[PBEsol] Ti-Fe-Co compound TiFe₂Co₅ [I4/mmm] (remark: without LO-TO splitting): highest optical phonon frequency at Γ = 320 cm-1
[SevenNet-0 (machine-learned potential)] lanthanum gold sulfide La₃AuS₆ [P1̄] (remark: without LO-TO splitting): highest optical phonon frequency at Γ = 314 cm-1
[PBEsol] Ti8ZnSb2 [C2/m] (remark: without LO-TO splitting): highest optical phonon frequency at Γ = 289 cm-1
[PBEsol] copper gallium germanide CuGaGe [F4̄3m] (remark: without LO-TO splitting): highest optical phonon frequency at Γ = 190 cm-1
[MACE-MPA-0 (machine-learned potential)] lanthanum nickel germanide LaNi₄Ge₂ [I4/mcm] (remark: without LO-TO splitting): highest optical phonon frequency at Γ = 253 cm-1
[PBEsol] SrCoGe₂O₆ [C2/c] (remark: without LO-TO splitting): highest optical phonon frequency at Γ = 787 cm-1
[PBEsol] Li6AsSb [P-6m2] (remark: without LO-TO splitting): highest optical phonon frequency at Γ = 463 cm-1
[MACE-MPA-0 (machine-learned potential)] Ti₆C₂O [P4₂/mnm] (remark: without LO-TO splitting): highest optical phonon frequency at Γ = 606 cm-1
[PBEsol] Au-Ag-In compound Au₃Ag₂In₂ [P1̄] (remark: doubtful: it relaxed to a cell whose proportions differ from the given one's by over 8%; without LO-TO splitting): highest optical phonon frequency at Γ = 143 cm-1
[SevenNet-0 (machine-learned potential)] zirconium titanium niobium nitride ZrTiNbN₃ [C2/c] (remark: without LO-TO splitting): highest optical phonon frequency at Γ = 524 cm-1
[MACE-MPA-0 (machine-learned potential)] Ni2SnSb [P-6m2] (remark: without LO-TO splitting): highest optical phonon frequency at Γ = 241 cm-1
[PBEsol] actinium thallium selenide AcTlSe₂ [R3̄m] (remark: without LO-TO splitting): highest optical phonon frequency at Γ = 138 cm-1